Calculated properties

## CoRhIr [P3m1, trigonal]
r2SCAN results
ε2^inter(3 eV): 17
ε2^inter(5 eV): 5.4

## Zr2PdGa8 [P4/mmm, tetragonal]
r2SCAN results
ε2^inter(3 eV): 21
ε2^inter(5 eV): 11

## La2Rh5B4 [Fmmm, orthorhombic]
r2SCAN results
ε2^inter(0.5 eV): 34
ε2^inter(0.75 eV): 29
ε2^inter(1 eV): 33
ε2^inter(1.25 eV): 29
ε2^inter(1.5 eV): 26
ε2^inter(2 eV): 20

## HoRu4B4 [I41/acd]
r2SCAN results
ε2^inter(3 eV): 18
ε2^inter(5 eV): 8.7

## Ca2PtZn [Amm2]
r2SCAN results
ε2^inter(3 eV): 6.8
ε2^inter(5 eV): 4.1

## YNiGa4 [Cmcm, orthorhombic]
r2SCAN results
ε2^inter(3 eV): 18
ε2^inter(5 eV): 7.9

## LaPd8Bi2 [Immm, orthorhombic]
r2SCAN results
ε2^inter(0.5 eV): 71
ε2^inter(0.75 eV): 61
ε2^inter(1 eV): 45
ε2^inter(1.25 eV): 37
ε2^inter(1.5 eV): 31
ε2^inter(2 eV): 18

## CaBe2Ge2-type NdNi2As2
r2SCAN results
ε2^inter(0.5 eV): 58
ε2^inter(0.75 eV): 50
ε2^inter(1 eV): 32
ε2^inter(1.25 eV): 21
ε2^inter(1.5 eV): 16
ε2^inter(2 eV): 17

## Ta3Mo2Au [P4/mmm, tetragonal]
r2SCAN results
ε2^inter(0.5 eV): 51
ε2^inter(0.75 eV): 36
ε2^inter(1 eV): 32
ε2^inter(1.25 eV): 31
ε2^inter(1.5 eV): 29
ε2^inter(2 eV): 32

## Zr3PdC [Cmcm, orthorhombic]
r2SCAN results
ε2^inter(0.5 eV): 68
ε2^inter(0.75 eV): 45
ε2^inter(1 eV): 34
ε2^inter(1.25 eV): 33
ε2^inter(1.5 eV): 28
ε2^inter(2 eV): 18

## BaGa2AlGe [Imm2, orthorhombic]
r2SCAN results
ε2^inter(0.5 eV): 36
ε2^inter(0.75 eV): 42
ε2^inter(1 eV): 31
ε2^inter(1.25 eV): 27
ε2^inter(1.5 eV): 26
ε2^inter(2 eV): 29

## SrAu4Sn6 [I-42m, tetragonal]
r2SCAN results
ε2^inter(3 eV): 13
ε2^inter(5 eV): 4.3

## Ca2Ni4SnSi [P-3m1]
r2SCAN results
ε2^inter(0.5 eV): 15
ε2^inter(0.75 eV): 5.2
ε2^inter(1 eV): 6.2
ε2^inter(1.25 eV): 10
ε2^inter(1.5 eV): 13
ε2^inter(2 eV): 9.5

## Sr2Mg4Ag3Zn [P-4m2]
r2SCAN results
ε2^inter(0.5 eV): 99
ε2^inter(0.75 eV): 58
ε2^inter(1 eV): 42
ε2^inter(1.25 eV): 21
ε2^inter(1.5 eV): 14
ε2^inter(2 eV): 6.2

## LiV2B6 [P6/mmm, hexagonal]
r2SCAN results
ε2^inter(0.5 eV): 52
ε2^inter(0.75 eV): 40
ε2^inter(1 eV): 32
ε2^inter(1.25 eV): 38
ε2^inter(1.5 eV): 34
ε2^inter(2 eV): 25

## La2PtCuAu [P21/m, monoclinic]
r2SCAN results
ε2^inter(3 eV): 11
ε2^inter(5 eV): 7.6

## SrRhN [P42/mmc, tetragonal]
r2SCAN results
ε2^inter(0.5 eV): 29
ε2^inter(0.75 eV): 13
ε2^inter(1 eV): 7.5
ε2^inter(1.25 eV): 6.3
ε2^inter(1.5 eV): 5.3
ε2^inter(2 eV): 3.4

## Sc4Se5S [C2/m, monoclinic]
r2SCAN results
ε2^inter(3 eV): 11
ε2^inter(5 eV): 7.6

## FeRu3O6 [Cmmm, orthorhombic]
r²SCAN+U results
ε2^inter(3 eV): 5.7
ε2^inter(5 eV): 4.2

## Ta3Ir [Pm-3n, cubic]
r2SCAN results
ε2^inter(0.5 eV): 95
ε2^inter(0.75 eV): 61
ε2^inter(1 eV): 54
ε2^inter(1.25 eV): 38
ε2^inter(1.5 eV): 36
ε2^inter(2 eV): 36

## CaRu4B4 [P42/n, tetragonal]
r2SCAN results
ε2^inter(0.5 eV): 37
ε2^inter(0.75 eV): 30
ε2^inter(1 eV): 28
ε2^inter(1.25 eV): 26
ε2^inter(1.5 eV): 22
ε2^inter(2 eV): 17

## Ti5RuRh4 [P4/mmm, tetragonal]
r2SCAN results
ε2^inter(3 eV): 23
ε2^inter(5 eV): 13

## BaLaTe2 [P63/mmc, hexagonal]
r²SCAN+rVV10 results
ε2^inter(3 eV): 3.3
ε2^inter(5 eV): 7.6

## Y2Ni4InSi3 [P-4m2, tetragonal]
r2SCAN results
ε2^inter(0.5 eV): 67
ε2^inter(0.75 eV): 35
ε2^inter(1 eV): 20
ε2^inter(1.25 eV): 15
ε2^inter(1.5 eV): 11
ε2^inter(2 eV): 13

## TaV2AuN [P4/mmm, tetragonal]
r2SCAN results
ε2^inter(3 eV): 15
ε2^inter(5 eV): 7.2

## LiBaTe2 [P4/nmm, tetragonal]
r²SCAN+rVV10 results
ε2^inter(3 eV): 1.5
ε2^inter(5 eV): 9.4

## SmRh6Ge4 [P-6m2]
r2SCAN results
ε2^inter(3 eV): 15
ε2^inter(5 eV): 9.7

## BaSrCa2Ni [P4/mmm, tetragonal]
r2SCAN results
ε2^inter(3 eV): 5.0
ε2^inter(5 eV): 1.8

## Pt4CuGa [C2/m, monoclinic]
r2SCAN results
ε2^inter(0.5 eV): 50
ε2^inter(0.75 eV): 37
ε2^inter(1 eV): 32
ε2^inter(1.25 eV): 29
ε2^inter(1.5 eV): 24
ε2^inter(2 eV): 18

## Mg4AuZn3 [R-3m, rhombohedral]
r2SCAN results
ε2^inter(3 eV): 6.9
ε2^inter(5 eV): 2.0

## La4Bi2SbAs [P2/m, monoclinic]
r²SCAN+rVV10 results
ε2^inter(0.5 eV): 6.6
ε2^inter(0.75 eV): 12
ε2^inter(1 eV): 12
ε2^inter(1.25 eV): 12
ε2^inter(1.5 eV): 11
ε2^inter(2 eV): 8.2

## Pd5Pt5Cu2 [C2/m, monoclinic]
r2SCAN results
ε2^inter(3 eV): 12
ε2^inter(5 eV): 4.5